{"compound": "tetragonal NRuV", "space_group": "I-4m2", "system": "(100) surface, 6.1 Å thin film", "method": "GGA-PBE", "density of states N(E) averaged over approximately E_F ± 0.2 eV [states/eV per atom]": 0.900}